First-principles data

crystal & symmetry & case & functional & remark & highest Γ-point phonon frequency [cm⁻¹] \\
\hline
C5H7N3O3 & P21/c & - & rVV10 & without LO-TO splitting & 3146 \\
dhcp aluminum & - & biaxial ε∥ = +0.75%, (0001) plane & r²SCAN & without LO-TO splitting & 343 \\
SrHOI & C2/m & - & GGA-PBEsol & without LO-TO splitting & 3631 \\
TiV2Cr & #71 & - & GGA-PBEsol & without LO-TO splitting & 278 \\
ZrAg2Ga & #225 & - & SOGGA & without LO-TO splitting & 179 \\
Ga4AlBAs6 & #156 & - & GFN1-xTB (tight binding) & without LO-TO splitting & 588 \\
Al4W2Mo3 & #164 & - & EAM (force field) & without LO-TO splitting & 293 \\
CuPbSeF & P4/nmm & - & PET-MAD-S 1.6 (machine-learned potential) & without LO-TO splitting & 246 \\
MgNbCo2 & #225 & - & GGA-PBEsol & without LO-TO splitting & 347 \\
Ni5Ag3 & #25 & - & MACE-MPA-0 (machine-learned potential) & without LO-TO splitting & 233 \\
CaLa2CoO6 & #148 & - & MACE-MPA-0 (machine-learned potential) & without LO-TO splitting & 503 \\
ZrPdSi & #186 & - & PET-OMat-S (machine-learned potential) & without LO-TO splitting & 317 \\